First-principles data

Task: estimate the r2SCAN on HSE06 geometries result for a pair made of a substitutional C impurity at the O site and Li at an interstitial site in m-hafnium(IV) oxide (charge 0, spin 1/2, on the O site with 4 Hf at a mean 2.20 Å, about C1 symmetry, nucleus: O with 4 Hf at 2.15 to 2.22 Å, 2.71 Å from the atom with the most spin).
Answer: ¹⁷O quadrupolar coupling constant CQ -0.67 MHz and site spin magnetisation (Voronoi-cell integration) 0.023 electrons